Calculated properties

Formula  System  Functional  Remark  Result
pristine Cu(111)  reaction Hf(NMe2)4 → C8H23HfN4* + H* (by C-H scission; Hf(NMe2)4 = tetrakis(dimethylamido)hafnium) at a full inhibitor layer of 2,2,6,6-tetramethyl-3,5-heptanedione (enol) (bound by Hthd → C11H19O2* + ½ H2; 1.3 per nm²), in-plane cell area 1.48 nm²  r2SCAN+rVV10  the inhibitors move aside, over an unknown barrier  Bader charge of the reacting Cu atom at the transition state 0.08 e; Bader charge of the reacting C atom at the transition state 0.55 e; Bader charge of the reacting H atom at the transition state -0.27 e
amorphous 1:3:2 indium-gallium-zinc oxide  In atom (bonded to 6 O; 3.14 Å from the defect) at an O vacancy holding two H (charge +2; as one H on metal and a hydroxyl; the missing O was bonded to 1 Ga and 3 Zn; nearest metals Ga at 1.7 Å, Zn at 2.1 Å, Zn at 2.2 Å, Zn at 2.7 Å and Ga at 3.0 Å)  r²SCAN  such values missed their lab check, which had only other elements; a learned potential made the glass; includes a lasting rearrangement of the glass  quadrupole coupling C_Q of ¹¹⁵In 180 MHz; field-gradient asymmetry η 0.31
a-InGaZnO4 obtained at a quenching rate of 3 K ps⁻¹  O atom (bonded to 1 In, 1 Ga and 1 Zn; 3.31 Å from the defect) at an O vacancy holding one H (charge -1; as H on metal; the missing O was bonded to 2 In, 1 Ga and 1 Zn; nearest metals In at 1.3 Å, In at 2.1 Å, Ga at 2.3 Å, Zn at 2.7 Å and Ga at 3.4 Å)  r²SCAN  not checked against measurements; a learned potential made the glass; metals trap two of the electrons, and in HSE06 such forms are almost never as stable as charge +1; without the cell's charged background, about 0.2 eV higher per unit of positive charge; with the core hole its sign may differ  initial-state O 1s binding-energy shift (relative to its element's mean in the defect-free film) 0.09 eV; initial-state O 1s binding-energy shift (relative to the same atom without the defect) 0.13 eV
a-Hf2Si2O5N2  reaction Si-N + H2O → Si-OH + H-N of one molecule with one Si-N bond, at one 1.69 Å bond picked as typical, with the attacked Si bonded to 3 O and 1 N, and the leaving N to 2 Si and 1 Hf at angles of 121° and 139° to the bond  r2SCAN+rVV10  barely checked against measurements; a learned potential made the glass; other bonds change too; probably about 0.2 eV too low, to judge by coupled cluster on molecules; the search is unsure in glasses with a metal; includes the molecule's move from another atom, where it may react more easily; the attacked bond doesn't fully break  activation barrier (from the molecule's lowest state beside the bond) 2.36 eV
homogeneous gas reaction SiH(CH3)3 + OH → SiH(CH2)(CH3)2 + H2O (abstraction route)  -  PBE0-D3(BJ)//ωB97X-D3(BJ)  the same calculation in ωB97M-V missed its lab check on activation energies  activation enthalpy at 298 K (from separated reactants, doublet path) -13.8 kJ/mol
Σ3 (111)[1-10] symmetric tilt grain boundary in bcc W  pulled along its normal at 0 K with the lateral lattice held, 30-site bicrystal 4.5 Å across at its narrowest with boundaries 14 Å apart, 450 eV cutoff, strain counted from the clean bicrystal's length  r²SCAN  -  distance between the W-W neighbours that the load stretches most (at 0% strain) 2.90 Å; radius of the largest void, to the nearest nucleus (at 0% strain) 2.2 Å
clean GaN(11-20)  reaction SiH4(g) → SiH3* + H* (dissociative adsorption; SiH3 goes to the N atom and H to the Ga atom) at two bonded surface atoms (bare Ga and bare N), 1.14 nm² cell  rev-vdW-DF2//r2SCAN+rVV10  not checked against measurements  adsorption energy before reaction (negative if bound) -0.54 eV; reaction energy (from the separated reactants to the product) -1.67 eV
NH2NH_ad on the molybdenum (110) facet already bearing Cp ligands at a surface density of 1.7 nm⁻²  slab cell with a surface area of 1.75 nm²  rev-vdW-DF2  this method missed its lab check on clean surfaces; the clean surface's cell may differ in width  change in adsorption energy from the clean surface (positive if weaker) 0.24 eV
elementary step ZnF2* + * → ZnF* + F* on Rh(111)  -  rev-vdW-DF2  this method missed its lab check  activation barrier from the adsorbed reactant 0.14 eV; energy of the transition state relative to the gas-phase reactant -1.16 eV
hydroxylated monoclinic ZrO2 (-111) surface with a bridging OH density of 4.5 nm⁻²  bis(ethylcyclopentadienyl)ruthenium adsorbed, in-plane cell area 1.33 nm²  transition-state theory on optB88-vdW//r2SCAN+rVV10  not checked against measurements  Arrhenius activation energy of molecular desorption (250 °C) 1.03 eV; log10 of the rate constant of molecular desorption in s⁻¹ (150 °C) 5.5; log10 of the rate constant of molecular desorption in s⁻¹ (250 °C) 7.9; log10 of the rate constant of molecular desorption in s⁻¹ (350 °C) 9.4; log10 of the rate constant of molecular desorption in s⁻¹ (450 °C) 10.6
α-cristobalite SiO2(101) surface with 4.9 single silanol groups per nm²  C atom (in C9H22N3, which has no bond to the surface; bonded to 3 H and N; one of 2 alike) of reacted N,N'-diisopropyl-N'',N''-dimethylguanidine (turned into C9H22N3 (with H from the slab, with no bond to the surface)), coverage = 0.61/nm2  PBEsol ΔSCF on r2SCAN+rVV10 geometries  not checked against measurements; other products may be lower  core-level C 1s binding-energy shift (relative to C bonded to 3 H and N in gaseous Hguan) 0.31 eV
Ir(CH2CHCH2)(CO)3_ads on iridium (111)  -  rev-vdW-DF2  a bond is so stretched that an adsorbate may be little more than its pieces; a ligand is bound by another atom than usual; some starts fell apart, so it may be short-lived  zero-point energy change on adsorption 0.02 eV; net Bader charge on the adsorbate -0.39 e; work function change on adsorption (one adsorbate per 1.61 nm²) -0.48 eV; highest harmonic wavenumber of the adsorbate 3146 cm-1